Simulation summary

formula & space group & case & method & theoretical E_g [eV] \\
\hline
TiAl7 & Fm-3m & +1% biaxial strain in the (001) plane & OFR2 & 0.00 \\
monoclinic Mo2 Re1 S4 Se2 & Cm & at 4 GPa & DFT-LDA & 0.00 \\